At the r²SCAN level, Zr6MoIr5 (space group Cmmm) shows a colour parameter L* of 77, a CIELAB a* of 1, a CIELAB b* of 2 and a C* (CIELAB color) of 2.
At the r²SCAN level, LaMgCu2Ga2 (space group P-3m1, trigonal) shows a colour parameter L* of 75, a CIELAB a* of -1, a CIELAB b* of -2 and a C* (CIELAB color) of 2.
According to r²SCAN, Y2Pd3GaSn4 (space group P-4m2, tetragonal) has a colour parameter L* of 79, a CIELAB a* of -1, a CIELAB b* of 1 and a C* (CIELAB color) of 1.
According to r²SCAN, AgZn2GaAl (space group P21/m, monoclinic) has a colour parameter L* of 88, a CIELAB a* of 0.00, a CIELAB b* of 0.00 and a C* (CIELAB color) of 0.00.
According to r²SCAN+rVV10, Y4Sb3Te (space group Pm-3m, cubic) has a colour parameter L* of 66, a CIELAB a* of -2, a CIELAB b* of -2 and a C* (CIELAB color) of 2.
At the r²SCAN level, Ca3MgCu2 (space group C2/m) shows a colour parameter L* of 87, a CIELAB a* of -3, a CIELAB b* of 7 and a C* (CIELAB color) of 7.
According to r²SCAN, ScCoNi2C (space group P4/mmm) has a colour parameter L* of 72, a CIELAB a* of 1, a CIELAB b* of 2 and a C* (CIELAB color) of 2.
At the r²SCAN level, InTa2S4 (space group Imm2, orthorhombic) shows a colour parameter L* of 62, a CIELAB a* of 1, a CIELAB b* of -3 and a C* (CIELAB color) of 3.
At the r²SCAN level, CuGe2SiAs4 (space group Fmm2, orthorhombic) shows a colour parameter L* of 70, a CIELAB a* of -2, a CIELAB b* of -3 and a C* (CIELAB color) of 4.
According to r²SCAN, ZrPd8Al2 (space group C2/m) has a colour parameter L* of 78, a CIELAB a* of 2, a CIELAB b* of -1 and a C* (CIELAB color) of 2.
At the r²SCAN level, Ca2PdPt3Ge4 (space group P-4m2) shows a colour parameter L* of 84, a CIELAB a* of -2, a CIELAB b* of 16 and a C* (CIELAB color) of 16.
According to r²SCAN+rVV10, LaTe2S (space group Cmcm) has a colour parameter L* of 80, a CIELAB a* of 1, a CIELAB b* of 10 and a C* (CIELAB color) of 10.
At the r²SCAN level, Y4Pt3Sn (space group Pmm2, orthorhombic) shows a colour parameter L* of 73, a CIELAB a* of 2, a CIELAB b* of 0.00 and a C* (CIELAB color) of 2.
At the r²SCAN level, Cu2GeS3 (space group P31m, trigonal) shows a colour parameter L* of 64, a CIELAB a* of -3, a CIELAB b* of 3 and a C* (CIELAB color) of 4.
At the r²SCAN level, C14 Laves phase NbFe2 shows a colour parameter L* of 82, a CIELAB a* of -1, a CIELAB b* of 3 and a C* (CIELAB color) of 3.
According to r²SCAN, AgInSe2 (space group R-3m) has a colour parameter L* of 67, a CIELAB a* of 1, a CIELAB b* of -10 and a C* (CIELAB color) of 10.